First-principles data

NiAs-type PtSn (space group P63/mmc, #194), (11-20) plane strained biaxially by +2.25%
functional: r²SCAN
lattice strain perpendicular to the (11-20) planes: -2.707 %